Computed values

crystal, space group, functional, result
LaPd2InGa2, P-3m1, r²SCAN, n(Ga 4p) per atom summed over filled states 2.1; barycentre of the filled part of the Ga 4p band referenced to the Fermi energy -2.63 eV
Hf₂Nb₂Pd, I4/mmm, r²SCAN, n(Hf 5d) per atom summed over filled states 2.9; barycentre of the filled part of the Hf 5d band referenced to the Fermi energy -1.96 eV; n(Nb 4d) per atom summed over filled states 4.3; barycentre of the filled part of the Nb 4d band referenced to the Fermi energy -1.58 eV; n(Pd 4d) per atom summed over filled states 9.2; barycentre of the filled part of the Pd 4d band referenced to the Fermi energy -3.92 eV
MgAg₁₂Zn₆, R3̄, r²SCAN, n(Ag 4d) per atom summed over filled states 9.9; barycentre of the filled part of the Ag 4d band referenced to the Fermi energy -5.17 eV; n(Zn 3d) per atom summed over filled states 10; barycentre of the filled part of the Zn 3d band referenced to the Fermi energy -7.72 eV
Nb₃Mo₂Mn, Cmmm, r²SCAN, n(Nb 4d) per atom summed over filled states 4.2; barycentre of the filled part of the Nb 4d band referenced to the Fermi energy -2.19 eV; n(Mo 4d) per atom summed over filled states 5.3; barycentre of the filled part of the Mo 4d band referenced to the Fermi energy -2.10 eV; n(Mn 3d) per atom summed over filled states 5.7; barycentre of the filled part of the Mn 3d band referenced to the Fermi energy -2.34 eV